* hydroxylated anatase TiO2(001) slab with 4.7 terminally bound OH per nm² of surface, surface Ti atom (bonded to 5 O, and to N of the adsorbate; 1.5 Å below the adsorbate-free surface's top heavy atom) beside intact adsorbed SiMe3(NMe2), adsorbate coverage of 0.78 per nm²: r2SCAN ΔSCF on r2SCAN+rVV10 geometries (remark: its lab check passed, but had no case like this; the real surface's full reconstruction is left out; its calibration, in a metal, may not carry over; at best metastable, as a reacted form is lower; less sure for a transition metal in a compound) Ti 2p3/2 binding energy (referenced to the vacuum level of the adsorbate-free surface, calibrated to one measured line) 463.32 eV
* non-crystalline Si3N4 with 4.3 surface NH2 and 4.3 surface NH per square nanometer, bis(2,4-dimethylpentadienyl)ruthenium adsorbed on a full inhibitor layer of acetylacetone (enol) (bound by Hacac + NH2* → C5H7O2* + NH3; 3.4 per nm²), 1.16 nm² surface unit cell: transition-state theory on ωB97M-V//r2SCAN+rVV10 (remark: not checked against measurements; one patch of a glass that a learned potential made; the slab has a lower form; with estimated vibrations) log10[k_des,mol (s⁻¹)] at 150 °C 10.8, log10[k_des,mol (s⁻¹)] at 250 °C 12.3
* the fcc Ir(111) / 6.9 O atoms per nm² / fcc Ir(111) junction, listed from the bottom up, close-packed rows parallel, the two leads aligned: PBEsol (remark: the same calculation in r2SCAN missed its lab check; an idealized interface) W_sep at the weakest cut 2.89 J m⁻²
* NiSi(010) (clean surface, Pnma indexing, b = shortest axis), surface Si atom (bonded to 4 Ni and Si, and to F and Mo of the adsorbate; 0.1 Å above the adsorbate-free surface's top heavy atom) beside reacted MoF6 (split into F4Mo (on Ni and Si) and 2 × F (on Si)), adsorbate coverage of 0.89 per nm²: r2SCAN on r2SCAN+rVV10 geometries (remark: the thin slab distorts; the surface is metastable, as it has a lower form; other products may be lower) Bader effective charge of silicon in the ground state 0.89 e, Si Bader charge (core-hole state, incl. hole charge) 0.21 e
* Ta5Ga3 (I4/mcm), r2SCAN structure: LAK product of bulk resistivity and electron mean free path for current along a, with constant mean free path 31.4 ×10⁻¹⁶ Ω m², resistivity–mean free path product for transport along c, constant-λ approximation 13.7 ×10⁻¹⁶ Ω m², product of bulk resistivity and electron mean free path ρ0λ (constant λ, conductivity averaged over directions) 22.0 ×10⁻¹⁶ Ω m²
* C14 Laves phase LuOs2: PBEsol + Boltzmann transport (remark: the same calculation in r2SCAN missed its lab check; the mean free path is too short for Boltzmann transport to be reliable) electrical resistivity due to phonon scattering at 373 K, current along a 116 uOhm cm, electrical resistivity due to phonon scattering at 373 K, current along c 48.0 uOhm cm, average electrical resistivity over crystal directions at 373 K, phonon scattering only 78.7 uOhm cm
* Si(NHSiH3)F2-NHSiH3 + H2O reaction in aqueous solution (Si–N cleavage, silicon nitride cluster model), extra explicit H2O: 3, medium: pure water, mechanism: associative: PBE0-D3(BJ)/SMD//B3LYP-D4 (remark: this method missed its lab check; the change with temperature is unreliable; ωB97M-V's Si-N barriers are far below those from measured etch rates) decadic logarithm of the Eyring–Polanyi rate per bond in s⁻¹ at 80 °C in neat water 6.0, decadic logarithm of the Eyring–Polanyi rate per bond in s⁻¹ at 160 °C in neat water 5.8
* gaseous NH2OH, name: hydroxylamine: binary-encounter-Bethe (BEB) theory on Hartree-Fock orbitals with an ωB97M-V threshold maximum total ionisation cross section by electron impact 4.46 Å²
* SiCl2CH3 on the (0001) surface of ruthenium: rev-vdW-DF2 (remark: this method missed its lab check) E_form using CH4, SiH4, HCl and H2 gases as references -3.51 eV
* an isolated pair of neutral Co and Ag atoms, lowest electronic state found, relative to the separate atoms: scalar-relativistic Hartree-Fock (remark: not checked against measurements) pair interaction energy at an interatomic distance of 0.7 Å 579.9 eV, pair interaction energy at an interatomic distance of 0.8 Å 342.5 eV, pair interaction energy at an interatomic distance of 0.9 Å 213.9 eV, pair interaction energy at an interatomic distance of 1 Å 138.1 eV, pair interaction energy at an interatomic distance of 1.1 Å 90.52 eV, pair interaction energy at an interatomic distance of 1.2 Å 60.78 eV
* BSG oxide with a 4:15 B-to-Si atomic ratio (simulation cell Si30B8O72), reaction B-O + NH3 → B-NH2 + H-O of one molecule with one B-O bond, attack on B in one BO3 unit, breaking a representative 1.36 Å bond to the O that bridges 1 B and 1 Si at 145°: transition-state theory on r2SCAN+rVV10 (remark: not checked against measurements; the glass is a bond-switching model; other bonds change too; may be several orders of magnitude too high; includes the molecule's move from another atom, where it may react more easily; no tunnelling or back reaction) log10 of the rate constant in s⁻¹ from the pre-reaction complex at 25 °C -15.2
* isolated neutral Zr–Xe diatomic system, zero of energy at infinitely separated atoms, lowest electronic state obtained: scalar-relativistic ωB97M-V (remark: not checked against measurements) pair interaction energy at an interatomic distance of 1.4 Å 65.89 eV, pair interaction energy at an interatomic distance of 1.5 Å 46.00 eV, pair interaction energy at an interatomic distance of 1.6 Å 32.30 eV, pair interaction energy at an interatomic distance of 1.8 Å 16.10 eV, pair interaction energy at an interatomic distance of 2 Å 7.892 eV, pair interaction energy at an interatomic distance of 2.2 Å 3.829 eV
* polar orthorhombic (Pca21) Hf0.5Zr0.5O2 with La on 6.25% of the cation sites and F on 3.12% of the anion sites, stress-free, one quasi-random Hf15Zr15La2O62F2 cell, uniform polarization reversal with oxygen crossing the cation planes, through Pbcm: LDA (remark: not checked against measurements) polarization switching barrier 148.7 meV per formula unit, energy of the switched state relative to the initial state, with the dopant sites unchanged 7.0 meV per formula unit, spontaneous polarization Ps (half the switched charge along c) 66.6 μC/cm2
* aqueous cleavage of the Si-Si bond of SiF-Si across the dimer of a nine-atom cage cut from Si(100) and capped with H (a cluster model of silicon) by water, direct reaction in pure water with 3 more waters included explicitly, no intermediate adduct: LC-ωPBE-D3(BJ)/SMD//B3LYP-D4 (remark: this method missed its lab check; the change with temperature is unreliable; a lower path may exist) decadic logarithm of the Eyring–Polanyi rate per bond in s⁻¹ at 80 °C in neat water -3.4, decadic logarithm of the Eyring–Polanyi rate per bond in s⁻¹ at 160 °C in neat water -2.0
* Cp adsorbed on Si-terminated hexagonal MoSi2(10-11): rev-vdW-DF2 net atoms-in-molecules (AIM) charge of the adsorbate -0.59 e, adsorbate-induced work function change, one adsorbate per 1.07 nm² -0.83 eV, highest harmonic wavenumber of the adsorbate 3136 cm-1
* interstitial O2 in a-InGaZnO4 (cooling rate 3 K/ps), next to a void, where at charge 0 it settles as molecular O2 in the triplet state, both O atoms lacking bonds to metal cations: HISS (remark: a learned potential made the glass; not checked against measurements, and a related check on crystals missed; one site in one model) (-2/0) CTL below the CBM 0.68 eV, (-1/0) CTL below the CBM 0.77 eV, (-2/-1) CTL below the CBM 0.59 eV